Simulation summary

VMoCo4 (C2/m) / DFT (PBE) (remark: doubtful) / net spin moment 0.45 μ_B/atom
rutile hafnium oxide(001) surface, 4.8 Å thick film / HSE06@PBE / ionization potential (IP) 6.04 eV